First-principles data

Crystal	Symmetry	Case	Functional	Remark	Result	experiment
Sr2Zn3As2O2	I4/mmm	-	HSE06	-	computed band gap 1.50 eV	-
cubic Ti-Ni compound Ti2Ni	Fd-3m	-	r2SCAN	the magnetic order is undecided	largest atomic moment 0.10 μB; magnetisation 0.07 T; size of the spin polarisation at Fermi level 15 %; lead of parallel spins over the best other order 1 meV per magnetic atom	-
Fe3Co5	Cmmm	(110) surface	r2SCAN	-	surface energy 2.77 J/m²	-
tetragonal silver gallium aluminum selenide Ag2GaAlSe4	I-4	-	G0W0 from r2SCAN (with r2SCAN's spin-orbit coupling added)	-	computed least direct gap by G0W0 with spin-orbit coupling 2.00 eV; computed excess of the least direct gap over the band gap by G0W0 with spin-orbit coupling 0.00 eV	-
chalcopyrite ZnSiAs2	-	-	HSE06	-	complexity factor of the holes in HSE06 0.9; hole mass in HSE06, in the lightest direction 0.29 mₑ; hole mass in HSE06, in the heaviest direction 0.43 mₑ; least vertical distance from the holes' band to the next, near its edge, in HSE06 0.05 eV; assured complexity factor of the holes in HSE06 0.9; assured density-of-states mass of the holes in HSE06 0.34 mₑ	-
monoclinic copper niobium telluride CuNbTe2	P2_1/m	(10-1) face	r2SCAN	on (10−1), N next to Nb, H to Nb and Te	barrier to splitting adsorbed NH3 in r2SCAN 2.24 eV; barrier to splitting gaseous NH3 in r2SCAN 1.34 eV; energy of NH3's fragments side by side in r2SCAN 1.06 eV; transition-state energy for splitting NH3 in r2SCAN 1.344 eV	-
tetragonal NaBa4Al2B8O18Br3	P4_2nm	-	r2SCAN+U ΔSCF, scaled to measurement	-	estimated energy of Ce³⁺'s lowest 4f-5d absorption 3.68 eV	-
TiTe3	P21/m	-	r2SCAN+rVV10	-	density 6.53 g/cm³; energy above competing phases 42 meV/atom; cohesive energy 3.66 eV/atom; states at Fermi level 0.34 per eV per atom	-
MgPa2O6	Immm	-	r2SCAN	-	volume 12.3 Å³ per atom	-
Ag2ZnSnS4	I-42m	-	HSE06	-	computed least direct gap 1.36 eV; computed band gap with spin-orbit coupling 1.34 eV	-
tetragonal Hf-Tc-In compound Hf3TcIn2	P4/mmm	-	r2SCAN	-	volume 20.3 Å³ per atom	-
monoclinic thorium sulfide Th2S3	C2/m	-	r2SCAN+rVV10	-	bulk modulus 56 GPa	-
tetragonal cadmium zinc selenide CdZn3Se4	I-42m	-	a fit to the RPA's screening (on r2SCAN's bands)	-	inverse range of the screening 1.21 Å⁻¹	-
FeB-type TiSi	Pnma	(210) surface	the study of adsorption in BEEF-vdW (on RPBE's structures)	-	spread of the adsorption energy of OH over BEEF-vdW's ensemble 0.23 eV; spread of the adsorption energy of Cl over BEEF-vdW's ensemble 0.20 eV; spread of the adsorption energy of Cl less that of OH over BEEF-vdW's ensemble 0.06 eV	-
tetragonal Sr-Cd compound Sr5Cd3	I4/mcm	-	r2SCAN	-	bulk modulus 21 GPa	-
paraelectric LiNbO3	-	-	r2SCAN+rVV10	-	shear modulus 103 GPa; Young's modulus 255 GPa	LiNbO3 (R3c): shear modulus 68 GPa, Young's modulus 170 GPa
rhombohedral scandium tin telluride ScSn6Te8	R-3	-	r2SCAN+rVV10	-	barrier to sliding 7.81 meV/Å²; barrier to sliding, at the harder gap if there are two 7.81 meV/Å²	-
hexagonal magnesium silicide Mg9Si5	P6_3/m	silver interstitial	a hydrogen-like model (on r2SCAN's band mass)	a hydrogen-like estimate	defect's donor level, below the conduction-band bottom 0.00 eV; defect's deepest level, from the nearer band edge 0.00 eV	-
Rh7WSe36Cl24	P1	-	r2SCAN+rVV10	-	volume 26.1 Å³ per atom	-
Mg2VN3	Cmc21	-	a search for surface states (r2SCAN)	-	computed semilocal surface band gap 2.17 eV	-
Li2AcCu9	R-3m	-	r2SCAN	-	density 7.55 g/cm³; energy above competing phases 36 meV/atom; cohesive energy 3.53 eV/atom; states at Fermi level 0.39 per eV per atom	-
monoclinic calcium lanthanum ruthenium oxide Ca2LaRuO6	Pc	-	r2SCAN	-	energy of formation -2.72 eV per atom	-
tetragonal copper cadmium fluoride CuCdF4	I4/mcm	-	r2SCAN+rVV10	-	energy of formation -2.21 eV per atom	-
HfTe5	Cmcm	scheme: MBD-FI, parts: layers	HSE06+TS (on r2SCAN+rVV10's structures)	-	exfoliation energy in HSE06+TS 18.3 meV/Å²	-
ZnMnO3	R-3	-	HSE06	-	largest atomic moment 2.62 μB; magnetisation 0.72 T	-
schiavinatoite (NbBO4)	-	-	PBEsol	-	energy of formation -2.67 eV per atom	-
monoclinic Ag16Sn7MoTe16Se8	Pm	-	r2SCAN+rVV10	-	bulk modulus 46 GPa	-
cubic lithium nickel ruthenium silicide LiNiRuSi	F-43m	(110) face	r2SCAN	on (110), O next to Li, H to Ru	barrier to splitting adsorbed H2O in r2SCAN 0.29 eV; transition-state energy for splitting H2O in r2SCAN -0.378 eV	-
tetragonal Zr-Cd-Al compound Zr2CdAl	P4/mmm	-	r2SCAN	-	density 6.56 g/cm³; energy above competing phases 70 meV/atom; cohesive energy 4.30 eV/atom; states at Fermi level 0.81 per eV per atom	-
monoclinic scandium germanide Sc5Ge2	C2/c	(111) face	RPBE	-	adsorption energy of N by RPBE -2.70 eV	-
monoclinic La5B2N6	C2/m	-	r2SCAN	-	energy of formation -1.54 eV per atom	-
rhombohedral Zr-Ru-In compound Zr3Ru4In	R-3m	(10-11) face	r2SCAN	-	work function 3.85 eV	-